{"compound": "Cu1 Gd1 O2", "space_group": "P6₃/mmc", "system": "600 K", "method": "r²SCAN", "lattice thermal conductivity [W/(m K)]": 7.1, "monoisotopic lattice thermal conductivity [W/(m K)]": 7.1, "κ_ph with boundary scattering for 100 nm grains [W/(m K)]": 4.2, "lattice thermal diffusivity α_L [mm²/s]": 2.9, "volumetric heat capacity at constant volume [MJ/(m³ K)]": 2.45, "heat-capacity-weighted relative anharmonic linewidth (% of phonon frequency)": 6.5}
{"compound": "YBi2O4Br", "space_group": "P4/mmm", "system": "at 600 K", "method": "r²SCAN", "lattice thermal conductivity [W/(m K)]": 3.5, "monoisotopic lattice thermal conductivity [W/(m K)]": 3.5, "κ_ph with boundary scattering for 100 nm grains [W/(m K)]": 2.9, "lattice thermal diffusivity α_L [mm²/s]": 1.5, "volumetric heat capacity at constant volume [MJ/(m³ K)]": 2.28, "heat-capacity-weighted relative anharmonic linewidth (% of phonon frequency)": 6.1}
{"compound": "LiSrAs", "space_group": "Pnma", "system": "at 300 K", "method": "r²SCAN", "lattice thermal conductivity [W/(m K)]": 2.5, "monoisotopic lattice thermal conductivity [W/(m K)]": 2.5, "κ_ph with boundary scattering for 100 nm grains [W/(m K)]": 2.0, "lattice thermal diffusivity α_L [mm²/s]": 1.5, "volumetric heat capacity at constant volume [MJ/(m³ K)]": 1.65, "heat-capacity-weighted relative anharmonic linewidth (% of phonon frequency)": 2.2}
{"compound": "Nd2 O7 Pt2", "space_group": "Fd3̄m", "system": "600 K", "method": "r²SCAN", "lattice thermal conductivity [W/(m K)]": 6.7, "monoisotopic lattice thermal conductivity [W/(m K)]": 6.7, "κ_ph with boundary scattering for 100 nm grains [W/(m K)]": 3.9, "lattice thermal diffusivity α_L [mm²/s]": 2.2, "volumetric heat capacity at constant volume [MJ/(m³ K)]": 2.98, "heat-capacity-weighted relative anharmonic linewidth (% of phonon frequency)": 3.0}
{"compound": "cadmium monosulfide", "space_group": "P6₃mc", "system": "300 K", "method": "r2SCAN+rVV10", "a-axis phonon thermal conductivity κ_ph [W/(m K)]": 9.2, "κ_L along b [W/(m K)]": 9.2, "lattice thermal conductivity along the c axis [W/(m K)]": 9.4, "observed": "CdS (greenockite, P63mc): thermal conductivity = 14 W/(m K) (in the basal plane), thermal conductivity = 16 W/(m K) (along c)"}
{"compound": "KV5Se8", "space_group": "Cm", "system": "at 300 K", "method": "r²SCAN", "lattice thermal conductivity [W/(m K)]": 1.7, "monoisotopic lattice thermal conductivity [W/(m K)]": 1.8, "κ_ph with boundary scattering for 100 nm grains [W/(m K)]": 1.3, "lattice thermal diffusivity α_L [mm²/s]": 0.95, "volumetric heat capacity at constant volume [MJ/(m³ K)]": 1.83, "heat-capacity-weighted relative anharmonic linewidth (% of phonon frequency)": 2.4}
{"compound": "Ag1 O6 Sb1 W1", "space_group": "P3̄1c", "system": "600 K", "method": "r²SCAN", "lattice thermal conductivity [W/(m K)]": 1.2, "monoisotopic lattice thermal conductivity [W/(m K)]": 1.3, "κ_ph with boundary scattering for 100 nm grains [W/(m K)]": 1.2, "lattice thermal diffusivity α_L [mm²/s]": 0.44, "volumetric heat capacity at constant volume [MJ/(m³ K)]": 2.83, "heat-capacity-weighted relative anharmonic linewidth (% of phonon frequency)": 7.6}
{"compound": "vanadium(IV) oxide", "space_group": "P4/ncc", "system": "600 K", "method": "r2SCAN+U", "a-axis phonon thermal conductivity κ_ph [W/(m K)]": 3.7, "κ_L along b [W/(m K)]": 3.7, "lattice thermal conductivity along the c axis [W/(m K)]": 5.7}